According to GGA-PBEsol, Zn2GeSiN4 (space group Pc) (+1.5% biaxial strain in the (010) plane) has a mean electron effective mass of 0.25 electron masses.

At the rVV10 level, ZrSn3Se8 (space group P-3m1) (-1.5% biaxial strain in the (0001) plane) (remark: doubtful: the gap is so narrow that the bands may be inverted) shows a mean electron effective mass of 0.48 electron masses.

At the GGA-PBEsol level, Mg2ZnHgSTe3 (space group Pmm2) (under biaxial strain of -0.5% in the (001) plane) shows a mean electron effective mass of 0.11 electron masses.

At the DFT-LDA level, Cd8SSe7 (space group Pm) (strained +3% in shear between [100] and [010]) shows a mean electron effective mass of 0.05 electron masses.